Calculated properties

GGA-PBEsol run on PbSnSeTe (R3m), Sb-on-Te substitution (Sb(Te)), 1 out of 7 (remark: doubtful: the cells may differ in a second way, such as a distortion that only some of them made, so their differences needn't come from the stated change) finished: substitutional energy = 0.78 eV
r2SCAN+D3(BJ)-ATM run on HfZr2Ti2N5 (Cm), C-on-N substitution (C(N)) (next to 1 Hf, 1 Ti and 4 Zr), 1 out of 15 finished: DOS within ~0.4 eV of E_F = 0.362 states/eV per atom